First-principles data

An In atom (bonded to 6 O; 3.64 Å from the defect) at interstitial H (charge -1; as a hydroxyl; nearest metals Ga at 2.5 Å, Ga at 2.5 Å, Ga at 2.8 Å, In at 2.8 Å and In at 3.0 Å) in amorphous In-Ga-Zn oxide (In:Ga:Zn = 1:2:1) was studied in r²SCAN (remark: such values missed their lab check, which had only other elements; a learned potential made the glass; it may ionize in a larger cell; metals trap two of the electrons, and in HSE06 such forms are almost never as stable as charge +1; includes a lasting rearrangement of the glass), where its quadrupole coupling C_Q of ¹¹⁵In equals 158 MHz and its field-gradient asymmetry η equals 0.88.
La_Hf-Sn_Hf in monoclinic hafnium oxide (space group #14) (charge 0, spin 1/2, about C1 symmetry, nucleus: O with 1 O at 2.14 Å and 3 Hf at 2.16 to 2.18 Å, with the most spin) was studied in r2SCAN on HSE06 geometries (remark: in a test radical the isotropic part was over 25% off the all-electron value), where its isotropic ¹⁷O hyperfine coupling a equals -92.5 MHz and its axial ¹⁷O hyperfine coupling b (A∥ = a + 2b) equals -88.1 MHz.
Ga at the As site near the cation-terminated In0.5Ga0.5As(001) interface with Al2O3 on top (4.7 Å into the In0.5Ga0.5As from interface 2, the lower cation-terminated (001) face of In0.5Ga0.5As against Al2O3, at a site bonded to 2 Ga + 2 In, Fermi level at the VBM of In0.5Ga0.5As, against α-Ga and grey As) was studied in r²SCAN (remark: one site in one model; not converged with the cell's size; not checked against measurements), where its formation energy (charge +2) equals 2.72 eV and its formation energy (charge 0) equals 2.08 eV.
A C atom (in a molecule with no bond to the surface; bonded to 3 H and Si; one of 2 alike) of intact adsorbed SiMe2(NMe2)2 on ruthenium (0001) bearing a complete H adlayer in the fcc positions (areal coverage of 0.99 per square nanometer) was studied in RPBE ΔSCF on r2SCAN+rVV10 geometries (remark: its lab check passed, but had no case like this; at best metastable, as a reacted form is lower; the hole is probably overscreened in this small cell; a charge-transfer final state, so the main line may lie higher), where its core-level C 1s binding energy (from the Fermi level, calibrated to one measured line) equals 284.64 eV.
Gd on Zn's site in ZnInGaO4 (space group R3m) (ordered model, charge +1, no free-carrier scattering, 1e20 defects/cm³) was studied in PBEsol (partly with r2SCAN force constants) + T-matrix and Boltzmann transport (remark: the same calculation in r2SCAN missed its lab check on dopants that give free carriers; the defect's scattering is probably a little low; the real, disordered material conducts heat much less well), where its lattice thermal conductivity at 300 K (perpendicular to c) equals 17.4 W/(m K) and its lattice thermal conductivity at 300 K (along c) equals 11.9 W/(m K).
Within HSE06, Be_Al-Ge_Al in AlN (aluminum nitride) (charge -1, spin 1/2, about Cs symmetry, nucleus: Ge with 4 N at 1.95 to 2.00 Å, part of the defect and with the most spin) (remark: this charge is never the stable one; the sign means little, as η is near 1) is found to have a quadrupole coupling eQVzz/h of ⁷³Ge of -18.7 MHz and a field-gradient asymmetry η of 0.93.
Within rev-vdW-DF2, outward transport of chlorine atoms at the IrSi (011) facet terminated by silicon (in the b < a < c setting, Cl surface density 1.3 atoms/nm², from the most stable site in the top 2.15 Å to the most stable adsorbed site) (remark: not checked against measurements; a host atom moved far off its site; metastable, as a structure with a displaced host atom lies over 1 eV lower; a whole plane shifted sideways, so it may depend on the slab's size; a lower minimum on the inner side makes the barrier from there higher; the saddle leads to a state with a displaced host atom; not the effective barrier, as the route passes a lower minimum that would trap the atom) is found to have an energy of the saddle point relative to the starting site (without zero-point energy) of 0.41 eV.
Within r2SCAN+rVV10, the etch step (*Ge)Ge(OH)3 + H2O(g) + NH3(g) → *GeH + Ge(OH)4(g) + NH3(g) (H2O breaking the last Ge-Ge back bond, with NH3 as the proton's relay; once the site has reacted with 2 H2O) on Ge(100)-(2×1):H with one H per dimer atom (in-plane cell area of 1.28 nm²) (remark: its k-points omit Γ, so the gap may be too wide; may include the relief of strain in an etched pit) is found to have a highest occupied level of the slab (after the step, with any gaseous product gone, relative to vacuum) of -4.94 eV and a lowest unoccupied level of the slab (after the step, with any gaseous product gone, relative to vacuum) of -3.44 eV.
Within RPBE+D4, diffusion of the interstitial O in bulk Pnma NiSi (remark: the same calculation in r2SCAN missed its lab check; some host atoms leave their sites in the lowest form) is found to have a migration barrier of 0.38 eV.
zinc and germanium co-doped zinc blende GaN, 25 at.% Zn and 25 at.% Ge on the cation sublattice (relaxed lattice parameters and positions (zero stress), one Ga24Zn12Ge12N48 SQS, no configurational averaging) was studied in LDA (remark: not checked against measurements), where its energy relative to the wurtzite phase equals -2.3 meV per formula unit.
A Ga atom (bonded to 4 O; 3.00 Å from the defect) at interstitial H (charge -1; as a hydroxyl; nearest metals Ga at 2.4 Å, Zn at 2.5 Å, Zn at 2.5 Å, Ga at 2.8 Å and Ga at 3.0 Å) in a-GaZnO (Ga:Zn = 1:1) was studied in r²SCAN (remark: such values missed their lab check; a learned potential made the glass; metals trap two of the electrons), where its quadrupole coupling C_Q of ⁷¹Ga equals -14.0 MHz and its field-gradient asymmetry η equals 0.85.
Within DD-r2SCAN, C_i in monoclinic zirconia (space group #14) (net magnetization 0 μB (q = +2), 1 μB (q = +1)) (remark: one charge is never the lowest (negative U); the host also self-traps holes; such values missed their lab check) is found to have an emission width at 0 K (hole capture at charge +1) of 0.73 eV.
Within r2SCAN with semicore states, a Zn atom (bonded to 5 O at 1.94 to 2.15 Å) in a-In–Ga–Zn–O with cation ratio In:Ga:Zn = 3:1:1 (quenched structure 8, no defects) (remark: such values missed their lab check; a learned potential made the glass) is found to have a quadrupole coupling C_Q of ⁶⁷Zn of 17.7 MHz.
The reaction Ta-N + CH3OH → Ta-OCH3 + H-N of one molecule with one Ta-N bond in a-Ta3N5 (one bond chosen for a low-lying TS, d(Ta–N) = 1.98 Å, ∠Ta–N–Ta = 95° and 159° from this bond, 5 N on the attacked Ta, 3 Ta on the leaving N) was studied in r2SCAN on r2SCAN+rVV10 geometries (remark: barely checked against measurements; a learned potential made the glass; other bonds change too; probably about 0.2 eV too low, to judge by coupled cluster on molecules; the search is unsure in glasses with a metal; the attacked bond doesn't fully break), where its transition-state energy (relative to the free gas and the empty glass) equals 1.65 eV.
The band of the scissor of NH2 bonded to Hf (mixed with the scissor of NH2 bonded to Hf and Si; 2 modes per cell) at the reacting site after the step N-HfCl2(NH2)* + NH3 → N-HfCl(NH2)2* + HCl (earlier: HfCl4 binds at N-H and loses Cl as HCl, then NH3 replaces the grafted group's Cl with NH2, releasing HCl) on β-phase Si3N4 (0001) surface with areal densities of 6.0 NH2/nm² and 6.0 NH/nm² (simulation cell of 1.5 nm²) was studied in PBEsol (remark: not checked against measurements; the product may have lower forms; rough, from few k-points), where its infrared intensity (per cell, summed over both in-plane directions) equals 37 km/mol.
An O atom (bonded to 2 Ga and 1 Zn; 3.69 Å from the defect) at interstitial H (charge -1; as H on metal; nearest metals Zn at 1.6 Å, Ga at 1.8 Å, Ga at 2.4 Å, Ga at 2.8 Å and Ga at 2.9 Å) in a-In–Ga–Zn–O with cation ratio In:Ga:Zn = 1:4:1 was studied in LAK on r2SCAN geometries (remark: such values missed their lab check; a learned potential made the glass; usually not the lowest form at this charge; includes a lasting rearrangement of the glass), where its quadrupole coupling C_Q of ¹⁷O equals 4.61 MHz.